Simulation summary

low-density amorphous InGaZnO4 (5.24 g/cm³), Ga atom (with a share of the trapped electrons; neighbours O at 1.91, 1.92 and 1.92 Å; nearest metal Zn at 2.51 Å; 1.6 Å from the defect) at an O vacancy (charge 0; the missing O was bonded to 1 Ga and 3 Zn; nearest metals Ga at 1.6 Å, Zn at 1.7 Å, Zn at 2.5 Å, Zn at 2.6 Å and Zn at 3.7 Å)
functional: r2SCAN ΔSCF
remark: not checked against measurements; a learned potential made the glass
Ga 2p BE shift vs. mean Ga BE of the defect-free film: -0.45 eV

amorphous-phase Ga2O3, Ga atom (neighbours O at 1.84, 1.90, 1.91 and 2.00 Å; nearest metal Ga at 2.88 Å; 2.26 Å from the defect) at an O vacancy (charge +2; the missing O was bonded to 3 Ga; nearest metals Ga at 2.3 Å, Ga at 2.4 Å, Ga at 2.7 Å, Ga at 3.0 Å and Ga at 3.3 Å)
functional: HSE06 ΔSCF on r2SCAN geometries
remark: not checked against measurements; a learned potential made the glass; without the cell's charged background, about 0.2 eV higher per unit of positive charge
Ga 2p BE shift vs. mean Ga BE of the defect-free film: 1.20 eV

amorphous In-Ga mixed oxide with a molar In-to-Ga ratio of 1:1, Ga atom (neighbours O at 1.79, 1.83, 1.92, 1.99 and 2.12 Å; nearest metal Ga at 2.88 Å; 2.44 Å from the defect) at interstitial H (charge +1; as a hydroxyl; nearest metals Ga at 2.4 Å, In at 2.6 Å, Ga at 2.9 Å, In at 3.0 Å and In at 3.2 Å)
functional: HSE06 ΔSCF on r2SCAN geometries
remark: not checked against measurements; a learned potential made the glass; without the cell's charged background, about 0.2 eV higher per unit of positive charge
Ga 2p BE shift vs. mean Ga BE of the defect-free film: 0.13 eV

amorphous 1:3:2 indium-gallium-zinc oxide, Ga atom (with a share of the trapped electrons; neighbours O at 1.85, 1.89 and 1.92 Å; nearest metal Ga at 2.51 Å; 1.54 Å from the defect) at an O vacancy (charge 0; the missing O was bonded to 1 In and 2 Ga; nearest metals Ga at 1.5 Å, Ga at 1.6 Å, In at 2.7 Å, Zn at 3.3 Å and In at 3.5 Å)
functional: r2SCAN ΔSCF
remark: not checked against measurements; a learned potential made the glass
Ga 2p BE shift vs. mean Ga BE of the defect-free film: -0.30 eV

amorphous Ga-Zn mixed oxide with a molar Ga-to-Zn ratio of 2:1, Ga atom (neighbours O at 1.87, 1.90, 1.94 and 2.08 Å; H at 1.69 Å; nearest metal Ga at 2.85 Å; 1.69 Å from the defect) at interstitial H (charge -1; as H on metal; nearest metals Ga at 1.7 Å, Ga at 1.8 Å, Ga at 3.2 Å, Ga at 3.3 Å and Ga at 3.6 Å)
functional: r2SCAN ΔSCF
remark: not checked against measurements; a learned potential made the glass; usually not the lowest form at this charge; includes a lasting rearrangement of the glass; without the cell's charged background, about 0.2 eV higher per unit of positive charge
Ga 2p BE shift vs. mean Ga BE of the defect-free film: -0.24 eV

cubic GaAs, pair made of a Si-for-As substitution and an As vacancy defect (Si(As)–Vac(As)), charge 0, atom: Ga with 1 Si at 2.34 Å and 2 As at 2.42 Å, 2.3 Å from the defect
functional: PBEsol ΔSCF on r2SCAN geometries
remark: such values missed their lab check, which had only other elements; one k-point can split like atoms by about 0.3 eV
Ga 2p binding energy shift with respect to the pristine bulk: -0.06 eV